DFT results

* ZrTaSi (I4/mmm, No. 139): DFT-HSE06 D(E) averaged from about 0.4 eV below to about 0.4 eV above E<sub>F</sub> 0.392 states/eV per atom
* V<sub>2</sub>MoRu (P4/mmm, No. 123): DFT-PBEsol volume per atom 14 Å3/atom